## tetragonal Ga3PAs2 (I-4m2, No. 119)
PBE results
B0: 66 GPa

## monoclinic Ta2MoC3 (C2/m, No. 12)
PET-OMat-S (machine-learned potential) results
B0: 316 GPa

## monoclinic Hf2Ti5N7 (C2/m, No. 12), C2/m site ordering, fraction of unlike pairs = 52%
GFN1-xTB (tight binding) results
B0: 216 GPa

## stishovite (SiO2)
BLYP results
B0: 247 GPa
measured: bulk modulus = 316 GPa (stishovite (rutile structure), 298 K, adiabatic)

## Cu (Fm-3m)
SevenNet-l3i5 (machine-learned potential) results
B0: 155 GPa
measured: bulk modulus = 137 GPa (fcc)

## monoclinic Pt2PdNiSi4 (Pm, No. 6)
MACE-MPA-0 (machine-learned potential) results
B0: 171 GPa

## tetragonal MnCo3 (P4/mmm, No. 123)
MEAM (force field) results
B0: 185 GPa

## triclinic Sc3Al2InN6 (P1, No. 1), P1 ordering
PET-OMAD-S (machine-learned potential) results
B0: 176 GPa

## hexagonal SnAl2 (P6_222, No. 180)
PET-OMat-S (machine-learned potential) results
B0: 56 GPa

## rhombohedral Ta2Nb2WC5 (R-3m, No. 166)
PET-MAD-S 1.6 (machine-learned potential) results
B0: 255 GPa

## A15 Mo3Si (Pm-3n, No. 223)
PBE results
B0: 249 GPa

## orthorhombic ordered Mg0.4Zn0.6O (Imm2, No. 44)
rigid-ion Morse (force field) results
B0: 139 GPa

## trigonal Cu2InScO4 (P-3m1, No. 164)
PBE+U+D3(BJ) results
B0: 129 GPa

## Cd5Zn3Te8 (Cm)
PET-MAD-S 1.6 (machine-learned potential) results
B0: 41 GPa

## cubic MoCoSi (F-43m, No. 216)
PBEsol results
B0: 223 GPa

## monoclinic Ag2HfWO6 (C2, No. 5)
PET-OMat-S (machine-learned potential) results
B0: 59 GPa